Computed values

compound  case  method  remark  result
CH3OH(ads) → CH3O(ads) + H(ads) on Ir(111) at a CO precoverage of 7.8 nm⁻²  1.03 nm² cell  rev-vdW-DF2  not checked against measurements; the layer rearranges into a higher form than its reference, and a lower one may exist  reaction energy (each species adsorbed separately) 0.19 eV
GaAs (110) surface, otherwise clean  reaction H* + H* → H2(g) (recombinative desorption) at two bonded surface atoms (Ga-H and Bi-H), 1.35 nm² cell  rev-vdW-DF2//r2SCAN+rVV10  not checked against measurements  reaction energy (to the separated products) -0.60 eV; reaction energy (to the adsorbed products, before desorption) -0.64 eV; desorption energy of the gaseous product 0.04 eV
Al(CH3CH(CH2)CH3)2* + RuF5* → Al(CH3CH(CH2)CH3)2F* + RuF4* on the Al/Ru-terminated RuAl(110) surface  -  optB88-vdW//rev-vdW-DF2  this method puts whole depositions too far uphill  reaction energy (each species adsorbed separately) -1.64 eV
Ni(111) bearing 1.2 terrace Br per nm²  etch step *NiBr + *Br → NiBr2(g) (the Ni is an adatom, and takes Br from the terrace), 0.83 nm² cell  rev-vdW-DF2//r2SCAN+rVV10  not checked against measurements  reaction energy (to the adsorbed products, before desorption) -0.15 eV
the reaction SiI3OCH3* → SiI2OCH3* + I* on Si-terminated NbSi2(10-12) precovered with 11.7 O per nm²  1.53 nm² cell  RPBE//rev-vdW-DF2  not checked against measurements; the surface itself rearranges; the layer rearranges into a lower form than its reference; the layer rearranges into a higher form than its reference, and a lower one may exist; the layer has a lower arrangement that the search missed; may include a further rebuilding of the surface  reaction energy (each species adsorbed separately) -0.75 eV
HfSiO4 (amorphous)  reaction Si-O + CH3OH → Si-OCH3 + H-O of one molecule with one Si-O bond, at one 1.59 Å bond picked for a low product, with the attacked Si bonded to 4 O, and the leaving O to 1 Si and 1 Hf at an angle of 103° to the bond  rev-vdW-DF2 on r2SCAN+rVV10 geometries  the same calculation in r2SCAN+rVV10 missed its lab check on reaction energies; a learned potential made the glass; other bonds change too; the search is unsure in glasses with a metal  reaction energy (from the free gas and the empty glass, negative if favourable) -0.76 eV
SiH2Cl2* → SiH2Cl* + Cl* on Ru/Si-terminated CsCl-type RuSi(110) with 14.4 Si/nm² preadsorbed  0.97 nm² cell  r2SCAN+rVV10//rev-vdW-DF2  not checked against measurements; the surface itself rearranges  reaction energy (each species adsorbed separately) -0.36 eV
reaction HI* + O* → OH* + I* on Al/Cu-terminated θ-CuAl2(101)  -  rev-vdW-DF2  not checked against measurements  reaction energy (each species adsorbed separately) -0.97 eV
dissociation of adsorbed Hf(NH3)F2 into adsorbed Hf(NH3)F and F on the Hf/N-terminated HfN(100) surface  -  r2SCAN+rVV10//rev-vdW-DF2  this method puts whole depositions too far uphill  reaction energy (each species adsorbed separately) 0.95 eV
SiH3Cl* → SiH2Cl* + H* on Br-precovered, Si-terminated tetragonal MoSi2(112) (6.5 Br/nm²)  1.24 nm² cell  rev-vdW-DF2  not checked against measurements; the surface itself rearranges; the layer rearranges into a higher form than its reference, and a lower one may exist; the layer has a lower arrangement that the search missed  reaction energy (each species adsorbed separately) 0.09 eV
splitting of Co(PF3)4* into Co(PF3)3* + PF3* on the mixed cobalt/silicon-terminated CoSi2(110) surface  -  rev-vdW-DF2  this method puts whole depositions too far uphill  reaction energy (each species adsorbed separately) -2.90 eV
reaction Rh(EtCp)* → Rh(cyclo[C(CHCH3)CHCHCHCH])* + H* on Rh(100)  -  rev-vdW-DF2  this method puts whole depositions too far uphill; an adsorbate's ring lies on the surface, and has nearly left its metal  reaction energy (each species adsorbed separately) -0.61 eV